Computed values

When VFe2Pt3 (P4/mmm) is calculated with optPBE-vdW, the density of electronic states g(E) within roughly 0.4 eV on either side of the Fermi level is 0.836 states/eV per atom, the electron spin polarization in an energy window around EF is -16.24 % and the max. atomic spin moment ms is 2.782 μB.
When MgHf2Ni9 (P4/mmm) is calculated with DFT-r2SCAN, the density of electronic states g(E) within roughly 0.4 eV on either side of the Fermi level is 0.575 states/eV per atom, the electron spin polarization in an energy window around EF is -41.67 % and the max. atomic spin moment ms is 0.533 μB.
When Si substituting for Ga (14-fold site) in Ru3PtGa4 (R-3m) (1 in 16) is calculated with r2SCAN+SOC, the density of electronic states g(E) within roughly 0.4 eV on either side of the Fermi level is 0.303 states/eV per atom.
When the neutral Pt vacancy (V_Pt) (site 2 of 3) in La2Pt4ZnGa3 (P-4m2) (30-atom cell) is calculated with DFT-HSE06, the density of electronic states g(E) within roughly 0.4 eV on either side of the Fermi level is 0.492 states/eV per atom.
When Hf2PdNi9 (P4/mmm) is calculated with DFT-r2SCAN, the density of electronic states g(E) within roughly 0.4 eV on either side of the Fermi level is 0.780 states/eV per atom, the electron spin polarization in an energy window around EF is -48.28 % and the max. atomic spin moment ms is 0.772 μB.
When WTa4Nb2 (Cm) is calculated with TM, the density of electronic states g(E) within roughly 0.4 eV on either side of the Fermi level is 1.177 states/eV per atom.
When a neutral Sb-on-Ge antisite defect (Sb_Ge) in V6GeSb (Pm-3) (32-atom cell) is calculated with DFT-r2SCAN, the density of electronic states g(E) within roughly 0.4 eV on either side of the Fermi level is 0.966 states/eV per atom.
We ran DFT-PBEsol on a substitutional Cd impurity at the Sc site (Cd_Sc) in UScS3 (Cmcm) (1 in 6) and found that its density of electronic states g(E) within roughly 0.4 eV on either side of the Fermi level is 1.321 states/eV per atom, its electron spin polarization in an energy window around EF is 82.74 %, its net spin magnetic moment per cell is 14.66 μB and its max. atomic spin moment ms is 2.055 μB.
When CsRb3Hg4 (P1) is calculated with DFT-r2SCAN, the density of electronic states g(E) within roughly 0.4 eV on either side of the Fermi level is 0.598 states/eV per atom and the excess enthalpy over a mechanical mixture of P-1 CsHg and P-1 RbHg is 2.473 meV per atom.
When a substitutional Lu impurity at the Y site (Lu_Y) in CaC2-type YC2 (1 in 8) is calculated with DFT-r2SCAN, the density of electronic states g(E) within roughly 0.4 eV on either side of the Fermi level is 0.247 states/eV per atom.
When a neutral Co-on-Cu antisite defect (Co_Cu) (next to 5 Al, 5 Co and 4 Cu) in Co2Cu2Al3 (I4mm) (35-atom cell) is calculated with DFT-PBEsol, the density of electronic states g(E) within roughly 0.4 eV on either side of the Fermi level is 0.578 states/eV per atom, the electron spin polarization in an energy window around EF is -12.74 %, the net spin magnetic moment per cell is 0.900 μB and the max. atomic spin moment ms is 1.048 μB.
We ran DFT (LDA) on the neutral Ca self-interstitial (Ca_i) in Ca2SnBiO6 (R3) (30-atom cell) (remark: doubtful: the average over energy may be far from the value at the Fermi level itself, and can even change the other way) and found that its density of electronic states g(E) within roughly 0.4 eV on either side of the Fermi level is 0.095 states/eV per atom.
When a substitutional Zr impurity at the Y site (Zr_Y) (site 2 of 2) in Y3SnTe2 (C2/m) (1 in 15) is calculated with HSE12s, the density of electronic states g(E) within roughly 0.4 eV on either side of the Fermi level is 0.330 states/eV per atom.
We ran DFT-PBEsol on a substitutional B impurity at the C site (B_C) in Sc8C3Se3O (R-3m) (1 in 6) and found that its density of electronic states g(E) within roughly 0.4 eV on either side of the Fermi level is 0.410 states/eV per atom.
We ran DFT-r2SCAN on a neutral Sc-on-Zn antisite defect (Sc_Zn) in ScZrZn2 (P4/mmm) (32-atom cell) and found that its density of electronic states g(E) within roughly 0.4 eV on either side of the Fermi level is 0.815 states/eV per atom.
We ran mBEEF on the neutral Te vacancy (V_Te) in CsTe2O6 (Fd-3m) (36-atom cell) and found that its density of electronic states g(E) within roughly 0.4 eV on either side of the Fermi level is 0.539 states/eV per atom.